First-principles data

formula & space group & method & remark & largest atomic moment [μB] & magnetisation [T] & size of the spin polarisation at Fermi level [%] \\
\hline
Sc37Si30S7 & Amm2, No. 38 & DFT (r2SCAN) & the magnetic order is undecided & 0.11 & 0.01 & 1 \\